Simulation summary

formula; symmetry; case; theory; result
Ta2WMo3N4; #99; C on the N site (CN) (site 2 of 4), substituted fraction x = 1/16; DFT (PBEsol); density of states within about 0.4 eV of the Fermi level 0.305 states/eV per atom
Sn4PbSe5S; #12; -; r2SCAN meta-GGA; computed band gap 0.00 eV